Calculated properties

- P63mc GaN containing 1.2×10²¹ cm⁻³ of Sn_N substitutional defects (2.78% of N sites), periodic array of neutral dopants, at the undoped r2SCAN lattice, no spin-orbit coupling: HSE06 on r²SCAN geometries (remark: not checked against measurements) calculated mean energy of the second-lowest minority-spin Sn p level in the gap (above the valence band edge) 2.57 eV, calculated bottom of the second-lowest minority-spin Sn p level in the gap (above the valence band edge) 2.48 eV, calculated top of the second-lowest minority-spin Sn p level in the gap (above the valence band edge) 2.71 eV, filling of the second-lowest minority-spin Sn p level in the gap 20 %, share on Sn of the second-lowest minority-spin Sn p level in the gap 35 %